r²SCAN gives P segregated at the Σ5 (310)[001] symmetric tilt grain boundary in fcc Cu (1 solute atom per 0.81 nm²) (remark: not checked against measurements) a segregation energy to the free surface, referenced to a substitutional solute in bulk Cu, without solute migration to another surface site after cleavage (negative favours segregation) of -1.36 eV.